Calculated properties

formula  space group  system  theory  remark  result
RuSi  Pm-3m  interstitial Si, in an open site, not as a dumbbell, lowest such form found  RPBE + dilute-defect thermodynamics  not checked against measurements  Arrhenius formation energy at 300 °C at exact stoichiometry 5.68 eV; apparent defect formation energy at 300 °C, 0.2 at.% excess Ru 6.34 eV; apparent defect formation energy at 300 °C, 0.2 at.% excess Si 5.02 eV
isolated neutral B–Os atom pair  -  most stable electronic state found, E = 0 for the dissociated atoms  scalar-relativistic ωB97M-V  not checked against measurements  V(r = 0.2 Å) 6055.1 eV; V(r = 0.25 Å) 3695.2 eV; V(r = 0.3 Å) 2416.4 eV; V(r = 0.35 Å) 1638.7 eV; V(r = 0.4 Å) 1138.2 eV; V(r = 0.45 Å) 809.6 eV
the gas-phase ion-pair formation e⁻ + TiMe2 → TiMe⁺ + CH3⁻ + e⁻  -  -  PBE0-D3(BJ)//ωB97X-D3(BJ)  not checked against measurements  thermochemical onset at 0 K 9.12 eV
InGaZnO4 (amorphous)  -  Zn atom (bonded to 4 O; 3.18 Å from the defect) at an O vacancy holding two H (charge 0; as two H on metals; the missing O was bonded to 3 In and 1 Ga; nearest metals Ga at 1.7 Å, In at 2.1 Å, In at 2.3 Å, In at 2.6 Å and Zn at 3.4 Å)  HSE06 on r2SCAN geometries  such values missed their lab check; a learned potential made the glass  electric quadrupole interaction constant C_Q(⁶⁷Zn) -16.3 MHz